| crystal | system | method | remark | length of the newly formed Al–O bond in the product [Å] |
|---|---|---|---|---|
| OH-functionalized amorphous InGaZnO4 (6.9 groups/nm²) | reaction O-H* + AlEt3 → O-AlEt2* + C2H6 (first ligand exchange), calculated in a cell of 1.16 square nanometers | r2SCAN+rVV10 | one patch of a glass that a learned potential made | 1.82 |